r2SCAN+rVV10 predicts that PdBiSb in P21/m has a bare Drude plasma energy of 5.09 eV, a minimum unscreened ħω_p over polarizations of 4.58 eV, a lowest-energy plasmon of 15.53 eV, a LSPR quality factor −ε′/ε″ (λ = 633 nm) of 0.30, a solar absorptance of an opaque sample of 34 % and a VLT (10 nm film) of 19 %.

r2SCAN gives Sr2YIrO6 in Fm-3m a bare Drude plasma energy of 2.08 eV, a lowest-energy plasmon of 1.07 eV, a width of the transparent region above the plasmon frequency of 1.37 eV, a solar absorptance of an opaque sample of 78 %, a VLT (10 nm film) of 87 % and an absorptive part ε_2 of the interband dielectric function averaged from 800 to 2500 nm of 0.30.

r2SCAN gives Mg2Pd2Al3 in C2/m, #12 a bare Drude plasma energy of 5.59 eV, a minimum unscreened ħω_p over polarizations of 4.14 eV, a lowest-energy plasmon of 15.62 eV, a LSPR quality factor −ε′/ε″ (λ = 633 nm) of 0.19, a solar absorptance of an opaque sample of 34 % and a VLT (10 nm film) of 22 %.

r2SCAN predicts that Y3Rh7Pt2 in R-3m, #166 has a bare Drude plasma energy of 3.52 eV, a minimum unscreened ħω_p over polarizations of 3.37 eV, a lowest-energy plasmon of 9.67 eV, a LSPR quality factor −ε′/ε″ (λ = 633 nm) of 0.37, a solar absorptance of an opaque sample of 33 % and a VLT (10 nm film) of 18 %.

r2SCAN gives Sc6RuTe2 in P-62m, #189 a bare Drude plasma energy of 1.77 eV, a minimum unscreened ħω_p over polarizations of 1.68 eV, a lowest-energy plasmon of 15.34 eV, a LSPR quality factor −ε′/ε″ (λ = 633 nm) of 0.23, a solar absorptance of an opaque sample of 48 % and a VLT (10 nm film) of 38 %.

r2SCAN predicts that MgAuGa in Pnma, #62 has a bare Drude plasma energy of 5.84 eV, a minimum unscreened ħω_p over polarizations of 5.60 eV, a lowest-energy plasmon of 12.38 eV, a LSPR quality factor −ε′/ε″ (λ = 633 nm) of 0.63, a solar absorptance of an opaque sample of 29 % and a VLT (10 nm film) of 24 %.

r2SCAN predicts that ScPt2Sn in Pmmn, #59 has a bare Drude plasma energy of 4.51 eV, a minimum unscreened ħω_p over polarizations of 3.25 eV, a lowest-energy plasmon of 12.79 eV, a solar absorptance of an opaque sample of 43 %, a VLT (10 nm film) of 28 % and a hyperbolic spectral bandwidth Δ(ħω) of 0.00 eV.

r2SCAN gives CaLaPtSi3 in Fmmm, #69 a bare Drude plasma energy of 1.92 eV, a minimum unscreened ħω_p over polarizations of 1.56 eV, a lowest-energy plasmon of 13.99 eV, a solar absorptance of an opaque sample of 53 %, a VLT (10 nm film) of 23 % and a hyperbolic spectral bandwidth Δ(ħω) of 0.00 eV.

r2SCAN predicts that Au5GeBi2 in Cm, #8 has a bare Drude plasma energy of 4.36 eV, a minimum unscreened ħω_p over polarizations of 4.07 eV, a lowest-energy plasmon of 10.94 eV, a LSPR quality factor −ε′/ε″ (λ = 633 nm) of 0.27, a solar absorptance of an opaque sample of 32 % and a VLT (10 nm film) of 15 %.

r2SCAN gives Mg5AgAu3 in P6_3/mcm, #193 a bare Drude plasma energy of 6.26 eV, a minimum unscreened ħω_p over polarizations of 6.12 eV, a lowest-energy plasmon of 8.34 eV, a LSPR quality factor −ε′/ε″ (λ = 633 nm) of 2.4, a solar absorptance of an opaque sample of 16 % and a VLT (10 nm film) of 31 %.

r2SCAN gives NbZnAl in Amm2, #38 a bare Drude plasma energy of 2.64 eV, a minimum unscreened ħω_p over polarizations of 2.31 eV, a lowest-energy plasmon of 17.29 eV, a solar absorptance of an opaque sample of 44 %, a VLT (10 nm film) of 19 % and a hyperbolic spectral bandwidth Δ(ħω) of 0.00 eV.

r2SCAN gives Sc4Rh2PtSn in R-3m a bare Drude plasma energy of 3.75 eV, a minimum unscreened ħω_p over polarizations of 3.59 eV, a lowest-energy plasmon of 12.98 eV, a LSPR quality factor −ε′/ε″ (λ = 633 nm) of 0.31, a solar absorptance of an opaque sample of 42 % and a VLT (10 nm film) of 51 %.